DFT results

CsCrP2Se7 [C2]
functional: r²SCAN+rVV10 shifted to the HSE06 gap
n(0): 2.50
optical permittivity ε_opt: 6.23
refractive index at 589 nm: 2.77
optical birefringence (λ → ∞): 0.254
birefringence (λ = 589 nm): 0.420
direct absorption edge (α = 1 μm⁻¹): 2.49 eV

bismuth protactinium selenide (BiPaSe4) [P2/m]
functional: r²SCAN+rVV10 shifted to the HSE06 gap
n(0): 2.96
optical permittivity ε_opt: 8.77
refractive index at 589 nm: 3.42
optical birefringence (λ → ∞): 0.547
birefringence (λ = 589 nm): 0.878
direct absorption edge (α = 1 μm⁻¹): 2.39 eV

Ra4CeMn3O12 [R-3m]
functional: r²SCAN+U shifted to the HSE06 gap
n(0): 2.21
optical permittivity ε_opt: 4.89
refractive index at 589 nm: 2.30
optical birefringence (λ → ∞): 0.091
birefringence (λ = 589 nm): 0.110
Abbe no.: 18

strontium calcium selenide (SrCa3Se4) [Cmmm]
functional: r²SCAN+rVV10 shifted to the HSE06 gap
n(0): 2.23
optical permittivity ε_opt: 4.98
refractive index at 589 nm: 2.34
optical birefringence (λ → ∞): 0.001
birefringence (λ = 589 nm): 0.001
Abbe no.: 15

sodium dysprosium bismuth sulfide (Na2DyBiS4) [P2/m]
functional: r²SCAN shifted to the HSE06 gap
n(0): 2.53
optical permittivity ε_opt: 6.41
refractive index at 589 nm: 2.73
optical birefringence (λ → ∞): 0.187
birefringence (λ = 589 nm): 0.249
Abbe no.: 9.9

C13H16O4 [P-1]
functional: r²SCAN+rVV10 shifted to the HSE06 gap
n(0): 1.74
optical permittivity ε_opt: 3.01
refractive index at 589 nm: 1.79
optical birefringence (λ → ∞): 0.403
birefringence (λ = 589 nm): 0.479
Abbe no.: 18

RbGdTe2O8 [C2/c]
functional: r²SCAN shifted to the HSE06 gap
n(0): 1.92
optical permittivity ε_opt: 3.68
refractive index at 589 nm: 1.96
optical birefringence (λ → ∞): 0.027
birefringence (λ = 589 nm): 0.035
Abbe no.: 34

SmGdO2Se [P3m1]
functional: r²SCAN shifted to the HSE06 gap
n(0): 2.26
optical permittivity ε_opt: 5.09
refractive index at 589 nm: 2.33
optical birefringence (λ → ∞): 0.038
birefringence (λ = 589 nm): 0.039
Abbe no.: 23

sodium mercury indium bromide (NaHg2InBr4) [P1]
functional: r²SCAN+rVV10 shifted to the HSE06 gap
n(0): 2.05
optical permittivity ε_opt: 4.19
refractive index at 589 nm: 2.15
optical birefringence (λ → ∞): 0.112
birefringence (λ = 589 nm): 0.163
Abbe no.: 13

potassium iron selenide (KFeSe2) [C2/c]
functional: r²SCAN+rVV10 shifted to the HSE06 gap
n(0): 2.45
optical permittivity ε_opt: 6.03
refractive index at 589 nm: 2.92
optical birefringence (λ → ∞): 0.239
birefringence (λ = 589 nm): 0.447
direct absorption edge (α = 1 μm⁻¹): 2.20 eV

LaBS3 [P21/m]
functional: r²SCAN shifted to the HSE06 gap
n(0): 2.42
optical permittivity ε_opt: 5.88
refractive index at 589 nm: 2.58
optical birefringence (λ → ∞): 0.339
birefringence (λ = 589 nm): 0.422
direct absorption edge (α = 1 μm⁻¹): 2.89 eV

TlPuO2(CO3) [P63/mmc]
functional: r²SCAN shifted to the HSE06 gap
n(0): 1.84
optical permittivity ε_opt: 3.39
refractive index at 589 nm: 1.86
optical birefringence (λ → ∞): 0.166
birefringence (λ = 589 nm): 0.173
Abbe no.: 52